Simulation summary

formula; symmetry; system; method; result; experiment
thallium aluminum molybdate; P-3m1; -; r2SCAN meta-GGA; "density 4.63 g/cm³; decomposition energy (negative if stable) -14 meV/atom; E_coh per atom 5.56 eV/atom"; -
disodium chromate; I-4; -; r2SCAN meta-GGA; formation energy -2.0 eV/atom; Na2CrO4 (orthorhombic, Cmcm): formation enthalpy -1342 kJ/mol (298 K)
HgGdNaF6; P3; -; r2SCAN meta-GGA; "density 7.22 g/cm³; decomposition energy (negative if stable) -4 meV/atom; E_coh per atom 4.38 eV/atom"; -
CoO2H; Pnnm; no spin; r²SCAN+U; formation energy -1.2 eV/atom; -
CsBaBi; Pnma; -; r²SCAN+rVV10; "rigidity modulus 7 GPa; E 19 GPa"; -
Cr2FeKSe4; R-3m; -; r2SCAN meta-GGA; formation energy -0.8 eV/atom; -
Be3Mn2Si; R-3m; -; r2SCAN meta-GGA; magnetization M 0.8 μB per atom; -
SrLi2S2; P-3m1; -; r²SCAN+rVV10; volume per atom 20 Å^3/atom; -